Simulation summary

Crystal	Symmetry	Case	Theory	Remark	Result
layered hexagonal GaN co-doped with 25 cat% Zn and 8.33 cat% W, held flat	-	0 GPa, Ga₃₂Zn₁₂W₄N₄₈ quasirandom supercell, single configuration	r²SCAN+rVV10	-	ECN(N) 3.6; average length of bonds to N 1.954 Å
Ga on As's site near the interface of pseudomorphic Al0.25Ga0.75As on GaAs(001)	-	0.9 Å into the GaAs from interface 1, at a site bonded to 4 Ga, Fermi level at the VBM of GaAs, against α-Ga and grey As	HSE06	one site in one model; not converged with the cell's size; a hybrid's energy for a metal is a doubtful reference; not checked against measurements	formation energy of the +2 charge state 2.85 eV; formation energy of the +1 charge state 2.61 eV; formation energy of the 0 charge state 2.64 eV; formation energy of the -1 charge state 3.02 eV
HfO₂ (polar orthorhombic Pca2₁) doped with Y on 12.5% of the cation sublattice and charge-balanced by vacancies on 3.12% of O sites	-	(111)-oriented film at -2% epitaxial strain, biaxial, one Hf₂₈Y₄O₆₂ special quasirandom structure, uniform switching through the Pbcm phase, oxygen ions passing through the cation planes	r²SCAN+rVV10	-	average anion displacement during polarization switching, measured against the cations 0.797 Å; effective anion charge averaged over the switching path -2.00 e
4H-SiC	-	S–vacancy defect pair (SC–VC), both defect sites at hexagonal (h) C positions, net magnetization 1 μB in charge state +1 and 0 μB in charge state 0	HSE06	such values missed their lab check	E(q = +1, Req of q = 0) − E(q = +1, Req of q = +1) 0.51 eV; Huang–Rhys factor in charge state +1, starting from the geometry of charge state 0 12; ħω_eff, charge state q = +1, along the +1/0 configuration coordinate 38 meV; E(q = 0, Req of q = +1) − E(q = 0, Req of q = 0) 0.54 eV; Huang–Rhys factor in charge state 0, starting from the geometry of charge state +1 11; ħω_eff, charge state q = 0, along the +1/0 configuration coordinate 44 meV
clean Cu₂O(111) surface	-	surface O atom (bonded to H and 3 Cu; 0.1 Å below the adsorbate-free surface's top heavy atom) beside reacted HBr (split into Br (on Cu) and H (on O)), adsorption density 0.81 nm⁻²	r²SCAN ΔSCF on r²SCAN+rVV10 geometries	its lab check passed, but had no case like this; another termination may be more stable; the surface is metastable, as it has a lower form; includes a rearrangement of the slab; other products may be lower	EB(O 1s) (adsorbate-free surface E_vac = 0, calibrated to one experimental line) 537.90 eV; O 1s core-level shift with respect to the substrate line 2.17 eV; initial-state part of BE(O 1s) − BE(substrate O 1s) 1.05 eV; final-state contribution to the O 1s core-level shift relative to the substrate peak 1.12 eV
ZrCl₄ on mixed Cl/NH-terminated β-Si₃N₄(0001), 6.0 Cl and 6.0 NH per nm²	-	molecular adsorption, coverage 0.67 nm⁻²	r²SCAN+rVV10	-	q_ads (Bader, net) 0.01 e; ΔE_vac on adsorption 0.03 eV
Ni single adatom on one-layer WSe₂, 3% biaxial stretch	-	-	r²SCAN+rVV10	-	nearest-neighbour distance to Se at the saddle point for the most facile hop 2.14 Å; adatom height at the transition state of the easiest hop, relative to the clean surface's outermost atom 0.96 Å; net Bader charge at the saddle point of the lowest-energy hopping path 0.24 e; absolute value of the Hirshfeld-projected spin moment on the adatom, easiest-hop TS 0.00 μ_B
Ru(Me-amd)2 adsorbed on Al/Ru-terminated RuAl(110)	-	Me-amd: N,N'-dimethylacetamidinate	rev-vdW-DF2	-	total net Bader charge summed over the adsorbate atoms -1.10 e; ΔΦ upon adsorption (1 adsorbate per 1.77 nm²) -1.10 eV; largest harmonic frequency of the adsorbed species 3035 cm⁻¹
CoCp(CO)2 adsorbed on bare MgO(100)	-	molecular adsorption, coverage 0.71 nm⁻²	r²SCAN+rVV10	-	q_ads (Bader, net) -0.08 e; ΔE_vac on adsorption -0.61 eV
the gas-phase ion-pair formation e⁻ + Co(vtms)(CO)(NO) → Co(vtms)(CO)⁺ + NO⁻ + e⁻	-	vtms: vinyltrimethylsilane	PBE0-D3(BJ)//ωB97X-D3(BJ)	not checked against measurements	thermochemical threshold Eth(0 K) 7.81 eV
a-InGaZnO (In:Ga:Zn = 4:1:1)	-	In atom (with a share of the trapped electrons; neighbours O at 2.12, 2.15 and 2.21 Å; nearest metal In at 2.99 Å; 1.71 Å from the defect) at an O vacancy with one H 4.0 Å away (charge -1; as H on metal; the missing O was bonded to 4 In; the metals nearest to the vacant site are In at 1.7 Å, In at 1.9 Å, In at 2.0 Å, Zn at 3.7 Å and Ga at 3.8 Å)	r2SCAN	not checked against measurements; a learned potential made the glass; metals trap two of the electrons, and in HSE06 such forms are almost never as stable as charge +1; without the cell's charged background, about 0.2 eV higher per unit of positive charge; with the core hole its sign may differ	initial-state In 1s core-level binding energy shift relative to the In average in the defect-free film 0.44 eV; initial-state chemical shift of the In 1s XPS binding energy from the same atom's defect-free value 0.05 eV
Ru1 Si1	Pm-3m, no. 221	shear plane (123), shear direction [11-1], remaining stresses zero	PBEsol	the same calculation in r2SCAN missed its lab check; in r2SCAN an instability sets in before the peak	ideal shear strength (ISS) taken as the first peak in true stress 19.3 GPa
H₂O₂/NH₃ oxidation of the Ge-H bond in the SiGe cluster model Ge(SiH₃)₃-H, in water	-	microsolvated by 3 additional waters, 1 M etchant with its components preassociated, oxidation in a single step	ωB97M-V/C-PCM//B3LYP-D4	this method missed its lab check; the change with temperature is unreliable; B3LYP-D4 and ωB97M-V disagree, so the saddle may be misplaced; probably too high, as this functional overestimates saddles with a long O-O bond; ωB97M-V's barriers for Ge and SiGe are far above those from measured etch rates	log10 of the per-bond transition state theory rate in s⁻¹ at 80 °C with 1 M preformed etchant complex -13.3
Mo	Im-3m, no. 229	ordered alloy formed by replacing 1 out of every 16 Mo atoms with W, Mo₁₅W (Pm-3m), neutral cell, [100] uniaxial tension with lateral and shear stresses relaxed	r2SCAN	-	strain energy at 15% tensile strain 303.4 meV per atom
near-interface H interstitial in GeO₂/Ge(111)	-	1.2 Å from interface 1 in a-GeO₂, bonded to 1 O for q = +1 and to 1 O for q = -1	TASK	one site in one model; the H stays a proton, with its electrons on the stack's own atoms; the same calculation in HSE06 missed its lab check	energy of the +1/-1 charge transition level above the valence-band maximum of germanium 0.30 eV
reaction Ru(C2H5)Cp(CO)2* → Ru(CH3CH)Cp(CO)2* + H* on Ru(10-15) precovered with 11.8 H per nm²	-	supercell area of 1.69 nm²	harmonic transition-state theory on rev-vdW-DF2	this method missed its lab check on clean surfaces' barriers; may be too fast, as any rise to the separated fragments isn't counted	log10 of the rate constant of the forward reaction in s⁻¹ at 200 °C 13.0; log10 of the rate constant of the forward reaction in s⁻¹ at 300 °C 13.1; log10 of the rate constant of the forward reaction in s⁻¹ at 400 °C 13.1; decadic logarithm of the reactive sticking coefficient at 300 °C in the absence of blocking by the layer 0.0